First-principles data

VSnSe4, ultrathin sheet, +0.8% biaxial strain in its plane by SevenNet-0 (machine-learned potential) => strain energy per atom 0.742 meV/atom, mean in-plane 2D stress (positive = tensile) 0.361 N/m
ZrSnSe2Te2 [P-6m2], at 3 GPa by PBE+D3(BJ) => length of lattice vector a 3.757 angstrom, c-axis lattice parameter 12.31 angstrom, mass per unit volume 6.878 g cm⁻³, mean distance to the closest neighbouring atom 2.821 angstrom, ⟨d_NN⟩ (Zr site, 6-fold coordination) 2.862 angstrom